Calculated properties

Compound, Space group, Functional, Remark, Photodiode bandwidth [GHz], Saturation current density [A/cm²]
rhombohedral YOF, "R-3m, rhombohedral", "a photodiode's simulation (drift-diffusion, with HSE06's gap and AMSET on r2SCAN's bands)", "for evenly absorbed light, since the calculation absorbs none", 0.75, 273.1